Calculated properties

[PBE+U] Sb6CrP2O16 (C2): magnetization M = 0.08 μB per atom
[r²SCAN] Co₇AgNi₂ (P3m1): magnetization M = 1.43 μB per atom